Computed values

SnVF4 [P21/c]
functional: r2SCAN+U+rVV10
volume per atom: 14.3 Å^3/atom

CsPO3 [I-4]
functional: r2SCAN0
formation energy: -2.47 eV per atom
experiment: CsPO3 (phase not stated): formation enthalpy = -296.7 kcal/mol, or -2.573 eV/atom (298 K)

monoclinic Fe2P3O10Cl [C2, no. 5]
functional: r2SCAN
formation energy: -2.05 eV per atom

tetragonal Y2IrO5 (yttrium iridium oxide) [P-4m2, no. 115]
functional: r2SCAN
calculated energy gap: 0.00 eV